Relaxed structures from a DFT study of Mg at the coincidence interface of Ru(0001) with Ti-terminated TiN(111)

They can include metastable forms and reference structures, such as a clean host or a free molecule. Learned potentials proposed many of the starting structures, and made any amorphous part.

A periodic cell (MgN39Ru95Ti52), relaxed in r2SCAN with the first 42 atoms held:
187
Lattice="10.8172 0 0 -5.4086 9.368 0 5.4086 -3.1227 22.3658" pbc="T T T"
N 11.245 -1.65 18.346
N 12.058 1.209 18.323
N 4.123 1.935 18.346
N 9.988 3.342 18.346
N 8.332 -2.351 18.398
N 14.12 -0.964 18.357
N 6.186 -0.238 18.398
N 9.146 0.509 18.357
N 7.038 2.648 18.37
N 2.091 4.081 18.357
N 4.997 4.837 18.37
N 7.913 5.509 18.37
N 0.021 6.216 18.398
Ti 4.906 -1.505 19.528
Ti 7.875 -0.608 19.528
Ti 10.822 0.037 19.503
Ti 2.873 0.724 19.503
Ti 5.772 1.468 19.542
Ti 11.661 2.865 19.503
Ti 6.649 4.332 19.535
Ti 9.567 5.004 19.542
Ti 1.758 5.74 19.528
Ti 4.608 6.523 19.542
Ti 12.869 -2.195 19.551
Ti 8.705 2.208 19.551
Ti 3.782 3.613 19.551
Ru 5.323 3.512 21.736
Ru 8.022 3.593 21.736
Ru 6.603 5.89 21.736
Ru 10.685 -1.152 21.754
Ru 13.416 -1.059 21.762
Ru 3.972 1.2 21.754
Ru 6.758 1.179 21.762
Ru 9.415 1.167 21.762
Ru 12.058 1.209 21.77
Ru 2.526 3.518 21.762
Ru 10.7 3.578 21.754
Ru 3.865 5.813 21.762
Ru 9.325 6.002 21.762
Ru 8.022 -1.197 21.864
Ru 5.342 -1.083 21.864
Ru 1.175 5.907 21.864
Ru 5.277 0.408 1.533
Ru 7.974 0.437 1.528
Ru 3.95 2.761 1.546
Ru 6.636 2.765 1.516
Ru -0.084 5.105 1.533
Ru 2.612 5.132 1.54
Ru 5.296 5.127 1.524
Ru 8.01 5.105 1.529
Ru -1.457 7.427 1.526
Ru 1.238 7.454 1.501
Ru 3.936 7.48 1.533
Ru 2.589 0.401 1.58
Ru 10.683 0.446 1.593
Ru 1.264 2.783 1.586
Ru 9.358 2.783 1.551
Ru 6.634 7.453 1.552
Ru 6.639 -0.357 3.648
Ru 9.328 -0.343 3.645
Ru 5.3 1.978 3.648
Ru 7.991 1.994 3.64
Ru -1.462 4.344 3.649
Ru 3.944 4.33 3.636
Ru 6.653 4.325 3.632
Ru -2.813 6.665 3.635
Ru -0.107 6.673 3.644
Ru 2.582 6.68 3.636
Ru 1.229 -0.356 3.662
Ru 3.951 -0.372 3.653
Ru -0.117 2.001 3.676
Ru 2.603 1.985 3.67
Ru 1.254 4.35 3.659
Ru 5.281 6.674 3.667
Ru 2.591 0.417 5.791
Ru 5.297 0.425 5.823
Ru 7.991 0.443 5.814
Ru 10.69 0.428 5.801
Ru 1.247 2.78 5.793
Ru 3.957 2.769 5.813
Ru 6.65 2.778 5.816
Ru 9.339 2.792 5.806
Ru -0.115 5.121 5.817
Ru 2.609 5.119 5.831
Ru 5.294 5.094 5.762
Ru 7.983 5.121 5.828
Ru -1.474 7.444 5.816
Ru 6.642 7.448 5.763
Ru 1.236 7.451 5.82
Ru 3.924 7.461 5.764
Ru 3.927 -0.364 7.914
Ru 6.651 -0.35 7.942
Ru 9.33 -0.321 7.92
Ru 12.032 -0.347 7.884
Ru 2.605 1.967 7.884
Ru 5.312 1.981 7.936
Ru 8.009 2.013 7.928
Ru 10.702 2.02 7.88
Ru 1.247 4.336 7.918
Ru 3.938 4.275 7.942
Ru 9.342 4.357 7.931
Ru -0.131 6.685 7.941
Ru 7.985 6.672 7.936
Ru 6.656 4.309 7.959
Mg 5.243 6.644 7.992
Ru 2.565 6.669 7.955
Ru 2.526 0.369 9.973
Ru 10.664 0.495 9.966
Ru 1.292 2.763 9.974
Ru 5.271 0.352 10.075
Ru 8.001 0.466 10.062
Ru 3.956 2.649 10.072
Ru 6.684 2.76 10.09
Ru 9.433 2.852 10.074
Ru -0.051 5.144 10.076
Ru 2.597 5.092 10.058
Ru 7.968 5.136 10.085
Ru -1.507 7.46 10.077
Ru 1.211 7.457 10.057
Ru 6.496 7.453 10.136
Ru 5.284 5.026 10.209
Ru 3.82 7.546 10.197
Ti 5.015 -1.432 12.329
Ti 7.897 -0.752 12.332
Ti 10.833 -0.097 12.313
Ti 2.989 0.802 12.308
Ti 5.841 1.485 12.285
Ti 8.69 2.145 12.292
Ti 0.725 2.921 12.309
Ti 3.733 3.659 12.297
Ti 6.635 4.334 12.307
Ti 9.516 5.051 12.285
Ti 1.641 5.797 12.329
Ti 4.601 6.449 12.284
Ti 7.518 7.21 12.28
N 12.52 -0.465 13.44
N 10.374 1.646 13.438
N 2.461 2.444 13.439
N 9.565 -1.213 13.495
N 4.589 0.256 13.479
N 7.464 0.947 13.488
N 5.386 3.151 13.468
N 8.304 3.827 13.467
N 0.389 4.581 13.477
N 3.312 5.319 13.493
N 6.267 6.015 13.479
N -1.642 6.728 13.49
N 1.244 7.452 13.508
Ti 12.059 1.209 14.637
Ti 11.24 -1.673 14.678
Ti 3.328 -0.954 14.666
Ti 6.224 -0.238 14.679
Ti 9.142 0.489 14.672
Ti 4.149 1.94 14.674
Ti 7.05 2.64 14.68
Ti 9.972 3.361 14.672
Ti 2.067 4.091 14.667
Ti 4.984 4.827 14.685
Ti 7.921 5.524 14.677
Ti 0.007 6.244 14.682
Ti 2.907 6.984 14.689
N 12.903 -2.157 15.913
N 4.988 -1.437 15.936
N 7.894 -0.711 15.937
N 10.814 0.007 15.901
N 2.905 0.731 15.9
N 5.807 1.452 15.924
N 8.721 2.163 15.913
N 11.639 2.888 15.901
N 3.735 3.621 15.913
N 6.651 4.332 15.919
N 9.565 5.041 15.924
N 1.66 5.774 15.937
N 4.579 6.501 15.927
Ti 6.649 -1.913 17.2
Ti 9.564 -1.189 17.169
Ti 12.486 -0.469 17.154
Ti 4.564 0.248 17.168
Ti 7.47 0.969 17.162
Ti 10.392 1.678 17.152
Ti 2.482 2.419 17.153
Ti 5.385 3.138 17.161
Ti 8.314 3.831 17.157
Ti 0.412 4.569 17.168
Ti 3.329 5.301 17.163
Ti 6.25 6.022 17.157
Ti 9.151 6.722 17.163

A periodic cell (MgN39Ru95Ti52), relaxed in r2SCAN with the first 42 atoms held:
187
Lattice="10.8172 0 0 -5.4086 9.368 0 5.4086 -3.1227 22.3658" pbc="T T T"
N 11.245 -1.65 18.346
N 12.058 1.209 18.323
N 4.123 1.935 18.346
N 9.988 3.342 18.346
N 8.332 -2.351 18.398
N 14.12 -0.964 18.357
N 6.186 -0.238 18.398
N 9.146 0.509 18.357
N 7.038 2.648 18.37
N 2.091 4.081 18.357
N 4.997 4.837 18.37
N 7.913 5.509 18.37
N 0.021 6.216 18.398
Ti 4.906 -1.505 19.528
Ti 7.875 -0.608 19.528
Ti 10.822 0.037 19.503
Ti 2.873 0.724 19.503
Ti 5.772 1.468 19.542
Ti 11.661 2.865 19.503
Ti 6.649 4.332 19.535
Ti 9.567 5.004 19.542
Ti 1.758 5.74 19.528
Ti 4.608 6.523 19.542
Ti 12.869 -2.195 19.551
Ti 8.705 2.208 19.551
Ti 3.782 3.613 19.551
Ru 5.323 3.512 21.736
Ru 8.022 3.593 21.736
Ru 6.603 5.89 21.736
Ru 10.685 -1.152 21.754
Ru 13.416 -1.059 21.762
Ru 3.972 1.2 21.754
Ru 6.758 1.179 21.762
Ru 9.415 1.167 21.762
Ru 12.058 1.209 21.77
Ru 2.526 3.518 21.762
Ru 10.7 3.578 21.754
Ru 3.865 5.813 21.762
Ru 9.325 6.002 21.762
Ru 8.022 -1.197 21.864
Ru 5.342 -1.083 21.864
Ru 1.175 5.907 21.864
Ru 5.273 0.405 1.539
Ru 7.97 0.438 1.533
Ru 3.947 2.762 1.546
Ru 6.636 2.764 1.524
Ru -0.087 5.106 1.527
Ru 2.607 5.131 1.532
Ru 5.293 5.124 1.517
Ru 8.005 5.105 1.529
Ru -1.464 7.428 1.533
Ru 1.233 7.452 1.5
Ru 3.931 7.481 1.527
Ru 2.584 0.397 1.586
Ru 10.68 0.444 1.592
Ru 1.263 2.781 1.581
Ru 9.35 2.778 1.551
Ru 6.634 7.452 1.551
Ru 6.628 -0.365 3.636
Ru 9.327 -0.356 3.64
Ru 5.29 1.976 3.636
Ru -1.466 4.347 3.637
Ru 3.94 4.334 3.647
Ru 6.639 4.335 3.633
Ru -2.825 6.662 3.647
Ru -0.114 6.669 3.645
Ru 2.581 6.677 3.646
Ru 5.276 6.67 3.644
Ru 1.218 -0.363 3.675
Ru 3.945 -0.373 3.657
Ru -0.116 1.998 3.66
Ru 2.597 1.985 3.669
Ru 7.985 1.991 3.665
Ru 1.244 4.348 3.656
Ru 2.581 0.415 5.79
Ru 5.292 0.43 5.829
Ru 7.977 0.419 5.764
Ru 10.669 0.435 5.8
Ru 1.238 2.776 5.788
Ru 3.954 2.765 5.811
Ru 6.631 2.778 5.763
Ru 9.344 2.794 5.756
Ru -0.13 5.117 5.821
Ru 2.59 5.111 5.82
Ru 5.29 5.104 5.819
Ru 7.979 5.104 5.831
Ru -1.483 7.441 5.815
Ru 3.928 7.447 5.813
Ru 6.621 7.434 5.808
Ru 1.224 7.451 5.817
Ru 3.919 -0.363 7.912
Ru 6.624 -0.37 7.942
Ru 9.338 -0.373 7.912
Ru 12.014 -0.363 7.877
Ru 2.6 1.975 7.875
Ru 5.288 1.982 7.939
Ru 10.717 2.016 7.879
Ru 1.235 4.331 7.916
Ru 3.941 4.306 7.93
Ru 9.339 4.374 7.949
Ru -0.135 6.68 7.945
Ru 2.576 6.662 7.941
Ru 5.259 6.65 7.936
Ru 7.957 6.681 7.934
Mg 8.017 1.994 7.994
Ru 6.625 4.347 7.968
Ru 2.52 0.382 9.972
Ru 10.657 0.498 9.952
Ru 1.292 2.754 9.963
Ru 5.263 0.358 10.056
Ru 3.954 2.665 10.069
Ru 2.584 5.084 10.083
Ru 5.263 5.081 10.095
Ru -0.048 5.162 10.07
Ru 7.966 5.155 10.086
Ru -1.509 7.475 10.086
Ru 1.222 7.457 10.064
Ru 3.871 7.487 10.063
Ru 6.523 7.493 10.072
Ru 7.987 0.44 10.18
Ru 6.694 2.776 10.193
Ru 9.473 2.896 10.182
Ti 5.019 -1.433 12.333
Ti 7.893 -0.731 12.322
Ti 10.834 -0.089 12.298
Ti 2.992 0.793 12.306
Ti 5.849 1.49 12.291
Ti 8.7 2.144 12.299
Ti 0.73 2.926 12.312
Ti 3.734 3.66 12.293
Ti 6.653 4.318 12.298
Ti 9.519 5.051 12.29
Ti 1.642 5.801 12.333
Ti 4.597 6.457 12.286
Ti 7.525 7.194 12.291
N 12.524 -0.467 13.434
N 10.381 1.648 13.446
N 2.467 2.445 13.435
N 9.568 -1.211 13.477
N 4.593 0.255 13.48
N 7.466 0.943 13.51
N 5.388 3.151 13.47
N 8.303 3.829 13.477
N 0.391 4.582 13.479
N 3.314 5.322 13.489
N 6.26 6.015 13.465
N -1.642 6.729 13.49
N 1.244 7.454 13.517
Ti 12.065 1.209 14.637
Ti 11.242 -1.671 14.67
Ti 3.329 -0.954 14.667
Ti 6.221 -0.243 14.688
Ti 9.149 0.478 14.675
Ti 4.149 1.938 14.674
Ti 7.047 2.64 14.687
Ti 9.974 3.362 14.68
Ti 2.073 4.097 14.667
Ti 4.987 4.832 14.68
Ti 7.911 5.529 14.677
Ti 0 6.24 14.686
Ti 2.911 6.984 14.683
N 12.901 -2.158 15.913
N 4.986 -1.438 15.938
N 7.896 -0.712 15.937
N 10.816 0.007 15.9
N 2.906 0.731 15.9
N 5.807 1.452 15.926
N 8.722 2.162 15.914
N 11.642 2.888 15.9
N 3.736 3.622 15.912
N 6.65 4.332 15.919
N 9.564 5.041 15.926
N 1.662 5.775 15.937
N 4.58 6.502 15.924
Ti 6.651 -1.914 17.197
Ti 9.564 -1.19 17.169
Ti 12.485 -0.47 17.151
Ti 4.563 0.248 17.17
Ti 7.471 0.971 17.162
Ti 10.392 1.678 17.154
Ti 2.481 2.418 17.153
Ti 5.385 3.139 17.161
Ti 8.316 3.834 17.157
Ti 0.414 4.568 17.171
Ti 3.329 5.301 17.163
Ti 6.25 6.022 17.157
Ti 9.152 6.723 17.163

A periodic cell (MgN39Ru95Ti52), relaxed in r2SCAN with the first 42 atoms held:
187
Lattice="10.8172 0 0 -5.4086 9.368 0 5.4086 -3.1227 22.3658" pbc="T T T"
N 11.245 -1.65 18.346
N 12.058 1.209 18.323
N 4.123 1.935 18.346
N 9.988 3.342 18.346
N 8.332 -2.351 18.398
N 14.12 -0.964 18.357
N 6.186 -0.238 18.398
N 9.146 0.509 18.357
N 7.038 2.648 18.37
N 2.091 4.081 18.357
N 4.997 4.837 18.37
N 7.913 5.509 18.37
N 0.021 6.216 18.398
Ti 4.906 -1.505 19.528
Ti 7.875 -0.608 19.528
Ti 10.822 0.037 19.503
Ti 2.873 0.724 19.503
Ti 5.772 1.468 19.542
Ti 11.661 2.865 19.503
Ti 6.649 4.332 19.535
Ti 9.567 5.004 19.542
Ti 1.758 5.74 19.528
Ti 4.608 6.523 19.542
Ti 12.869 -2.195 19.551
Ti 8.705 2.208 19.551
Ti 3.782 3.613 19.551
Ru 5.323 3.512 21.736
Ru 8.022 3.593 21.736
Ru 6.603 5.89 21.736
Ru 10.685 -1.152 21.754
Ru 13.416 -1.059 21.762
Ru 3.972 1.2 21.754
Ru 6.758 1.179 21.762
Ru 9.415 1.167 21.762
Ru 12.058 1.209 21.77
Ru 2.526 3.518 21.762
Ru 10.7 3.578 21.754
Ru 3.865 5.813 21.762
Ru 9.325 6.002 21.762
Ru 8.022 -1.197 21.864
Ru 5.342 -1.083 21.864
Ru 1.175 5.907 21.864
Ru 5.276 0.406 1.528
Ru 7.973 0.437 1.526
Ru 6.637 2.768 1.524
Ru -0.083 5.107 1.527
Ru 2.611 5.133 1.526
Ru 5.299 5.124 1.524
Ru 8.007 5.104 1.526
Ru -1.46 7.427 1.526
Ru 1.238 7.455 1.505
Ru 3.933 7.483 1.529
Ru 2.587 0.402 1.585
Ru 10.684 0.447 1.586
Ru 1.264 2.781 1.585
Ru 3.95 2.762 1.554
Ru 9.357 2.782 1.556
Ru 6.636 7.454 1.556
Ru 6.641 -0.358 3.648
Ru 9.328 -0.348 3.649
Ru 5.294 1.976 3.637
Ru 7.998 1.989 3.634
Ru -1.455 4.34 3.638
Ru 3.941 4.334 3.634
Ru 1.252 4.351 3.65
Ru -2.817 6.674 3.636
Ru -0.107 6.673 3.647
Ru 2.587 6.681 3.647
Ru 5.282 6.681 3.638
Ru 1.229 -0.363 3.673
Ru 3.95 -0.374 3.65
Ru -0.121 2.004 3.673
Ru 2.605 1.988 3.672
Ru 6.645 4.332 3.661
Ru 2.59 0.417 5.791
Ru 5.294 0.427 5.817
Ru 7.991 0.44 5.817
Ru 10.687 0.435 5.791
Ru 1.246 2.781 5.789
Ru 3.966 2.774 5.82
Ru 6.647 2.764 5.765
Ru 9.333 2.795 5.819
Ru -0.116 5.119 5.815
Ru 2.599 5.114 5.816
Ru 5.283 5.117 5.766
Ru 8.002 5.121 5.767
Ru -1.475 7.446 5.817
Ru 6.633 7.432 5.82
Ru 1.236 7.456 5.824
Ru 3.935 7.456 5.817
Ru 3.934 -0.364 7.914
Ru 12.025 -0.36 7.882
Ru 6.651 -0.344 7.943
Ru 9.336 -0.342 7.915
Ru 2.607 1.975 7.88
Ru 5.299 1.963 7.932
Ru 8.02 1.995 7.937
Ru 10.703 2.019 7.88
Ru 1.247 4.338 7.912
Ru 3.929 4.312 7.936
Ru 9.369 4.356 7.932
Ru -0.128 6.681 7.941
Ru 2.587 6.665 7.942
Ru 5.261 6.682 7.933
Ru 7.979 6.696 7.939
Mg 6.643 4.333 8.013
Ru 2.536 0.387 9.972
Ru 10.676 0.495 9.973
Ru 1.295 2.759 9.967
Ru 5.275 0.35 10.066
Ru 8.012 0.444 10.07
Ru 3.961 2.672 10.057
Ru 9.421 2.848 10.06
Ru -0.042 5.145 10.065
Ru 2.585 5.088 10.069
Ru -1.494 7.471 10.072
Ru 1.233 7.458 10.067
Ru 3.872 7.508 10.067
Ru 6.54 7.485 10.06
Ru 6.677 2.744 10.206
Ru 5.247 5.097 10.203
Ru 8.002 5.162 10.204
Ti 5.018 -1.424 12.329
Ti 7.897 -0.747 12.329
Ti 10.836 -0.098 12.308
Ti 2.99 0.795 12.307
Ti 5.858 1.507 12.276
Ti 8.698 2.14 12.302
Ti 0.729 2.921 12.308
Ti 3.737 3.656 12.304
Ti 6.654 4.332 12.299
Ti 9.498 5.052 12.278
Ti 1.635 5.793 12.329
Ti 4.606 6.433 12.276
Ti 7.526 7.197 12.303
N 12.522 -0.467 13.439
N 10.382 1.645 13.438
N 2.464 2.443 13.437
N 9.563 -1.214 13.479
N 4.591 0.255 13.48
N 7.469 0.945 13.489
N 5.389 3.15 13.48
N 8.306 3.826 13.48
N 0.395 4.581 13.479
N 3.312 5.316 13.488
N 6.261 6.014 13.48
N -1.642 6.729 13.488
N 1.244 7.454 13.507
Ti 12.061 1.208 14.635
Ti 11.234 -1.672 14.674
Ti 3.326 -0.956 14.67
Ti 6.227 -0.237 14.681
Ti 9.147 0.487 14.67
Ti 4.149 1.933 14.674
Ti 7.053 2.636 14.685
Ti 9.979 3.362 14.673
Ti 2.074 4.092 14.669
Ti 4.983 4.83 14.686
Ti 7.917 5.526 14.685
Ti 0.002 6.245 14.68
Ti 2.909 6.983 14.681
N 12.901 -2.158 15.915
N 4.987 -1.438 15.936
N 7.895 -0.712 15.935
N 10.816 0.006 15.901
N 2.906 0.732 15.901
N 5.808 1.45 15.925
N 8.724 2.162 15.914
N 11.641 2.887 15.901
N 3.736 3.62 15.914
N 6.651 4.331 15.921
N 9.567 5.041 15.924
N 1.662 5.774 15.936
N 4.578 6.501 15.925
Ti 6.65 -1.914 17.197
Ti 9.563 -1.19 17.166
Ti 12.486 -0.47 17.153
Ti 4.565 0.247 17.167
Ti 7.471 0.969 17.165
Ti 10.392 1.677 17.152
Ti 2.481 2.419 17.154
Ti 5.385 3.139 17.158
Ti 8.315 3.831 17.158
Ti 0.412 4.569 17.168
Ti 3.329 5.302 17.165
Ti 6.252 6.023 17.158
Ti 9.152 6.722 17.166

A periodic cell (MgN39Ru95Ti52), relaxed in r2SCAN with the first 42 atoms held:
187
Lattice="10.8172 0 0 -5.4086 9.368 0 5.4086 -3.1227 22.3658" pbc="T T T"
N 11.245 -1.65 18.346
N 12.058 1.209 18.323
N 4.123 1.935 18.346
N 9.988 3.342 18.346
N 8.332 -2.351 18.398
N 14.12 -0.964 18.357
N 6.186 -0.238 18.398
N 9.146 0.509 18.357
N 7.038 2.648 18.37
N 2.091 4.081 18.357
N 4.997 4.837 18.37
N 7.913 5.509 18.37
N 0.021 6.216 18.398
Ti 4.906 -1.505 19.528
Ti 7.875 -0.608 19.528
Ti 10.822 0.037 19.503
Ti 2.873 0.724 19.503
Ti 5.772 1.468 19.542
Ti 11.661 2.865 19.503
Ti 6.649 4.332 19.535
Ti 9.567 5.004 19.542
Ti 1.758 5.74 19.528
Ti 4.608 6.523 19.542
Ti 12.869 -2.195 19.551
Ti 8.705 2.208 19.551
Ti 3.782 3.613 19.551
Ru 5.323 3.512 21.736
Ru 8.022 3.593 21.736
Ru 6.603 5.89 21.736
Ru 10.685 -1.152 21.754
Ru 13.416 -1.059 21.762
Ru 3.972 1.2 21.754
Ru 6.758 1.179 21.762
Ru 9.415 1.167 21.762
Ru 12.058 1.209 21.77
Ru 2.526 3.518 21.762
Ru 10.7 3.578 21.754
Ru 3.865 5.813 21.762
Ru 9.325 6.002 21.762
Ru 8.022 -1.197 21.864
Ru 5.342 -1.083 21.864
Ru 1.175 5.907 21.864
Ru 5.269 0.409 1.528
Ru 7.965 0.439 1.527
Ru 3.942 2.768 1.546
Ru 6.63 2.769 1.521
Ru 9.348 2.786 1.547
Ru -0.092 5.112 1.534
Ru 2.601 5.136 1.534
Ru 5.288 5.128 1.518
Ru 8.001 5.109 1.52
Ru -1.468 7.432 1.539
Ru 1.23 7.457 1.507
Ru 3.926 7.486 1.541
Ru 2.576 0.403 1.589
Ru 10.675 0.447 1.588
Ru 1.256 2.786 1.59
Ru 6.626 7.458 1.554
Ru 3.942 -0.369 3.642
Ru 6.625 -0.351 3.646
Ru 9.305 -0.347 3.647
Ru 5.287 1.986 3.644
Ru 7.975 2 3.645
Ru -1.477 4.348 3.644
Ru 3.933 4.342 3.644
Ru 6.63 4.335 3.646
Ru -2.828 6.669 3.64
Ru 5.26 6.676 3.642
Ru 1.211 -0.354 3.693
Ru -0.134 2.017 3.662
Ru 2.588 2 3.663
Ru 1.235 4.351 3.659
Ru -0.125 6.681 3.652
Ru 2.575 6.69 3.651
Ru 2.581 0.439 5.749
Ru 10.648 0.449 5.744
Ru 5.271 0.433 5.821
Ru 7.969 0.441 5.824
Ru 1.219 2.779 5.801
Ru 3.938 2.779 5.807
Ru 6.626 2.786 5.822
Ru 9.321 2.801 5.81
Ru -0.144 5.131 5.815
Ru 2.579 5.123 5.814
Ru 5.27 5.119 5.819
Ru 7.968 5.126 5.817
Ru 6.609 7.435 5.758
Ru -1.507 7.466 5.832
Ru 1.213 7.465 5.821
Ru 3.921 7.469 5.838
Mg 11.972 -0.357 7.896
Ru 3.915 -0.349 7.936
Ru 6.607 -0.336 7.94
Ru 2.581 2.01 7.885
Ru 5.282 1.995 7.934
Ru 7.982 2.021 7.932
Ru 10.662 2.047 7.9
Ru 1.214 4.349 7.904
Ru 3.92 4.316 7.927
Ru 9.305 4.373 7.924
Ru -0.162 6.696 7.939
Ru 2.551 6.673 7.943
Ru 7.953 6.674 7.939
Ru 9.282 -0.34 7.955
Ru 6.61 4.344 7.963
Ru 5.228 6.632 7.962
Ru 2.4 0.371 10.019
Ru 1.25 2.783 9.951
Ru 5.235 0.378 10.07
Ru 7.912 0.447 10.066
Ru 10.555 0.572 10.08
Ru 3.918 2.68 10.063
Ru 6.651 2.788 10.103
Ru 9.376 2.893 10.065
Ru 2.547 5.092 10.08
Ru 5.225 5.056 10.101
Ru -0.091 5.164 10.071
Ru 7.927 5.169 10.098
Ru -1.535 7.477 10.079
Ru 1.191 7.476 10.069
Ru 3.824 7.497 10.072
Ru 6.488 7.504 10.152
Ti 5.026 -1.439 12.331
Ti 7.914 -0.756 12.335
Ti 10.883 -0.107 12.313
Ti 3.021 0.788 12.275
Ti 5.86 1.48 12.284
Ti 8.72 2.117 12.285
Ti 0.756 2.907 12.308
Ti 3.753 3.655 12.297
Ti 6.668 4.32 12.303
Ti 9.527 5.045 12.286
Ti 1.65 5.795 12.326
Ti 4.609 6.452 12.286
Ti 7.526 7.187 12.288
N 10.401 1.64 13.448
N 2.484 2.435 13.433
N 9.584 -1.217 13.48
N 12.551 -0.473 13.457
N 4.606 0.249 13.483
N 7.484 0.936 13.486
N 5.401 3.144 13.466
N 8.315 3.814 13.462
N 0.4 4.574 13.473
N 3.323 5.316 13.488
N 6.27 6.006 13.466
N -1.631 6.721 13.49
N 1.256 7.452 13.511
Ti 12.081 1.207 14.64
Ti 11.248 -1.684 14.68
Ti 3.345 -0.958 14.668
Ti 6.242 -0.24 14.683
Ti 9.162 0.48 14.666
Ti 4.165 1.936 14.671
Ti 7.064 2.632 14.674
Ti 9.98 3.358 14.672
Ti 2.08 4.094 14.664
Ti 4.994 4.824 14.681
Ti 7.923 5.519 14.68
Ti 0.016 6.24 14.683
Ti 2.918 6.979 14.685
N 12.911 -2.163 15.914
N 4.996 -1.441 15.936
N 7.903 -0.715 15.936
N 10.825 0.003 15.901
N 2.915 0.728 15.899
N 5.816 1.449 15.923
N 8.73 2.159 15.911
N 11.648 2.885 15.897
N 3.742 3.617 15.911
N 6.657 4.327 15.917
N 9.572 5.037 15.922
N 1.668 5.772 15.936
N 4.586 6.497 15.925
Ti 6.652 -1.915 17.2
Ti 9.567 -1.19 17.168
Ti 12.489 -0.472 17.151
Ti 4.567 0.246 17.168
Ti 7.474 0.969 17.162
Ti 10.395 1.676 17.151
Ti 2.486 2.417 17.154
Ti 5.391 3.137 17.158
Ti 8.318 3.83 17.157
Ti 0.416 4.565 17.168
Ti 3.333 5.3 17.161
Ti 6.254 6.021 17.16
Ti 9.155 6.719 17.163
